Simulation summary

Task: estimate the r2SCAN+rVV10 result for BiLa$_4$Te$_3$ (I4/mmm, no. 139).
Answer: nearest neighbours (La–Bi) 3.25 Å and nearest neighbours (La–Te) 3.25 Å

Q: What does HSE06 give for C$_{12}$H$_{20}$N$_{12}$Na$_2$NiO$_{18}$ (P-1, no. 2)?
A: The computed least direct gap is 4.82 eV and the computed band gap with spin-orbit coupling is 4.79 eV.

Task: estimate the r²SCAN result for Al$_5$Co$_2$Y (Immm, no. 71).
Answer: volume 16.1 Å³ per atom

Q: What does r²SCAN give for Li3Sc2(PO4)3 (P21/c)?
A: The distance to the next valence band is 0.00 eV.